At the r²SCAN+rVV10 level, a Si dangling bond (backed by three O) near the interface of SiO2 on Si0.75Ge0.25(110) strained to Si (4.3 Å into the amorphous SiO2 from interface 2, total charge 0, reaction: Si-F + H2O → Si-OH + HF) (remark: one path at one site in one model; not checked against measurements) shows an energy of the initial state with respect to a lone neutral passivated site and a free H2O molecule of -0.07 eV, a relative energy of the transition structure (zero: neutral passivated defect alone + gaseous H2O) of 1.22 eV and a ΔE of the final state (reference: passivated site alone at q = 0 and free H2O) of 0.47 eV.

At the HSE06 hybrid DFT level, an O_3≡Si• defect near the SiO2/Si(001) interface (model 2) (2.6 Å into the amorphous SiO2 from interface 1, total charge 0, reaction: Si-Cl + H2O → Si-OH + HCl) (remark: one path at one site in one model; not checked against measurements) shows an energy of the initial state with respect to a lone neutral passivated site and a free H2O molecule of -0.08 eV, a relative energy of the transition structure (zero: neutral passivated defect alone + gaseous H2O) of 0.99 eV and a ΔE of the final state (reference: passivated site alone at q = 0 and free H2O) of -0.49 eV.